Computed values

Crystal	Symmetry	System	Functional	Remark	Vertical emission energy for recombination of a conduction band electron with the defect in charge state +1 [eV]	Vertical photoionization energy for hole emission from charge state +1 [eV]
zinc-blende CdTe	F-43m	Ru on Cd's site, net spin 3 μB at charge +1 and 4 μB at charge 0, in a metastable form at charge +1	HISS	a lower electronic state was found; one charge would lose its carrier to a band; such values missed their lab check	1.61	0.23